Calculated properties

When Pt_In in c-In₂O₃ (S₆ In site, +2 charge, spin-polarized with 1 unpaired electron(s)) is calculated with r²SCAN, the Pt off-centering distance d_off is 0.00 Å.